DFT results

gas-phase reaction e + BiOF → BiF + O⁺ + 2e by CCSD(T)//ωB97X-D3(BJ) (remark: not checked against measurements) => thermochemical onset at 0 K 17.20 eV
gas-phase dissociative ionization e⁻ + Cu(nacnac)(CO) → Cu(nacnac)⁺ + CO + 2 e⁻, nacnac: N,N'-dimethyl-2,4-pentanediiminato by B2GP-PLYP-D3(BJ)//ωB97X-D3(BJ) (remark: not checked against measurements; spin-contaminated) => thermochemical onset at 0 K 8.42 eV
the gas-phase dissociative electron attachment e⁻ + Co(OMe)2 → Co(OMe) + OCH3⁻ by CCSD(T)//ωB97X-D3(BJ) (remark: not checked against measurements; a ground state's spin is unsure) => thermochemical onset at 0 K 2.61 eV
reaction AlHFCl(g) + e⁻ → AlHCl⁺(g) + F⁻(g) + e⁻ by B2GP-PLYP-D3(BJ)//ωB97X-D3(BJ) (remark: not checked against measurements) => thermochemical onset at 0 K 10.74 eV
reaction CHCl2Br(g) + e⁻ → CHClBr⁺(g) + Cl⁻(g) + e⁻ by r²SCAN-D4//ωB97X-D3(BJ) (remark: not checked against measurements) => thermochemical onset at 0 K 7.65 eV
gas-phase EI fragmentation W(N2) + e⁻ → [N2]⁺ + W + 2e⁻ by r²SCAN-D4//ωB97X-D3(BJ) (remark: not checked against measurements; includes a large, rough spin-orbit shift; a ground state's spin is unsure) => thermochemical onset at 0 K 16.10 eV
the gas-phase dissociative ionization e⁻ + AlMe2(acac) → AlMe2⁺ + acac + 2 e⁻, acac: acetylacetonato by ωB97M-V//ωB97X-D3(BJ) (remark: not checked against measurements) => thermochemical onset at 0 K 11.98 eV
the gas-phase dissociative ionization e⁻ + MoH(CO)5 → MoH(CO)4⁺ + CO + 2 e⁻ by ωB97M-V//ωB97X-D3(BJ) (remark: not checked against measurements; far from the other functionals) => thermochemical onset at 0 K 8.56 eV
gas-phase dissociative ionization e⁻ + TaCl5(PMe3) → TaCl5 + PMe3⁺ + 2 e⁻ by PBE0-D3(BJ)//ωB97X-D3(BJ) (remark: not checked against measurements) => thermochemical onset at 0 K 9.07 eV
dissociative ionization channel e⁻ + CF3CH2CHF2 → CHF2CH2⁺ + CF3 + 2e⁻ (gas phase, rearranged cation), parent molecule: 1,1,1,3,3-pentafluoropropane by ωB97M-V//ωB97X-D3(BJ) => thermochemical onset at 0 K 11.76 eV
gas-phase ion-pair formation e⁻ + FeCp(OH) → Fe(OH)⁺ + Cp⁻ + e⁻ by ωB97M-V//ωB97X-D3(BJ) (remark: not checked against measurements) => thermochemical onset at 0 K 9.39 eV
reaction SiFBr2I(g) + e⁻ → SiFBr2⁺(g) + I⁻(g) + e⁻ by CCSD(T)//ωB97X-D3(BJ) (remark: not checked against measurements) => thermochemical onset at 0 K 8.02 eV